{"compound": "C5Hf3NbV", "space_group": "#44", "method": "HSE06 hybrid DFT", "density of states within about 0.2 eV of the Fermi level [states/eV per atom]": 0.226}
{"compound": "CaP2SrZn", "space_group": "#36", "system": "Lu-on-Sr substitution, 1 in every 6 substituted", "method": "HSE06 hybrid DFT", "calculated widest gap near the Fermi level [eV]": 1.405, "calculated gap between filled and empty levels [eV]": 0.000}
{"compound": "Co3SiU2", "space_group": "#194", "method": "GGA-PBEsol", "volume [Å³ per atom]": 14}
{"compound": "CaIn4Ni(110)", "space_group": "#63", "system": "slab thickness = 12.7 Å", "method": "GGA-PBEsol", "density of states within about 0.2 eV of the Fermi level [states/eV per atom]": 0.475}
{"compound": "β-LiPb", "system": "Ag-on-Pb substitution, 1 in every 16 substituted", "method": "HSE06 hybrid DFT", "density of states within about 0.4 eV of the Fermi level [states/eV per atom]": 0.306}
{"compound": "Al2N4ScY", "space_group": "#160", "system": "Zr-on-Y substitution, 1 in every 4 substituted", "method": "MACE-MPA-0 (machine-learned potential)", "substitution energy [eV]": -0.8}
{"compound": "Pb4Cd2Se5Te", "space_group": "P-3m1", "system": "(10-10) surface, 11.0 Å film", "method": "PET-OMAD-S (machine-learned potential)", "surface energy [J/m²]": 0.4}
{"compound": "Cd7SeTe7Zn", "space_group": "#25", "method": "GGA-PBEsol", "onset of strong absorption (10 per μm) [eV]": 2.069, "reflectance at 589 nm [%]": 31.95, "refractive index at 589 nm": 3.519, "refractive index at 193 nm": 1.238}
{"compound": "Ag2CuInS4(100)", "space_group": "#82", "system": "slab thickness = 11.2 Å", "method": "r2SCAN meta-GGA", "density of states within about 0.2 eV of the Fermi level [states/eV per atom]": 0.441}
{"compound": "PuSi2", "space_group": "P6/mmm", "system": "neutral Si vacancy, 36-atom cell, Pu-rich", "method": "MACE-MPA-0 (machine-learned potential)", "remark": "not the ground state", "formation energy [eV]": -0.2}
{"compound": "rock-salt NTh(001)", "space_group": "#225", "system": "slab thickness = 12.8 Å", "method": "GGA-PBEsol", "surface energy [J/m²]": 1.3}
{"compound": "TaMo2Si6", "space_group": "C2/m", "system": "(100) surface, 17.8 Å film", "method": "vdW-DF3-opt1", "density of states within about 0.2 eV of the Fermi level [states/eV per atom]": 0.341}
{"compound": "trirutile O6Ta2V", "system": "Ga-on-vanadium substitution, 1 in every 4 substituted", "method": "r2SCAN+D3(BJ)-ATM", "remark": "not the ground state; doubtful: it includes the strain energy of another functional's geometry", "substitution energy [eV]": 2.5}
{"compound": "BrILi2", "space_group": "#8", "system": "Se-on-Br substitution (site 1 of 2), 1 in every 12 substituted", "method": "r2SCAN meta-GGA", "substitution energy [eV]": 2.8}
{"compound": "PdCo2NiGe2", "space_group": "P3m1", "system": "Pt substituting for Ni, 1 in 6", "method": "HSE06 hybrid DFT", "remark": "doubtful", "net spin moment of the cell [μB]": 19.26}
{"compound": "Al4As8Ga3In", "space_group": "#6", "system": "neutral As monovacancy (site 7 of 8), 64-atom cell, μ_i = μ_i(pure element)", "method": "HSE06 hybrid DFT", "remark": "doubtful: it includes the strain energy of another functional's geometry", "formation energy [eV]": 3.7}